Calculated properties

## the gas-phase reaction Hf(CH3)2Cp2 + cyclo[OSiH2OSiH2] → Hf(OSiH2OSiH2CH3)(CH3)Cp2, second reactant: a molecular model of a siloxane ring of two Si; surface modeled: silica
r²SCAN-D4//ωB97X-D3(BJ) results
remark: not checked against measurements
enthalpy change of the reaction at 298 K: -219.4 kJ/mol

## gas-phase reaction SiPh(OMe)3 + H2O → Si(OH)(OMe)3 + C6H6
r²SCAN-D4//PBE0-D3(BJ) results
remark: not checked against measurements
reaction enthalpy ΔHr at T = 298 K: -106.5 kJ/mol

## gas-phase reaction SiHMe(OEt)2 + NH3 → SiMe(NH2)(OEt)2 + H2
ωB97M-V//PBE0-D3(BJ) results
reaction enthalpy ΔHr at T = 298 K: -62.6 kJ/mol
free energy change ΔG for the reaction at 298 K, 1 bar: -53 kJ/mol
free energy change ΔG for the reaction at 500 K, 1 bar: -48 kJ/mol
free energy change ΔG for the reaction at 700 K, 1 bar: -44 kJ/mol

## gas-phase reaction AlEt3 → AlHEt2 + C2H4
CCSD(T)//PBE0-D3(BJ) results
remark: not checked against measurements
reaction enthalpy ΔHr at T = 298 K: 115.3 kJ/mol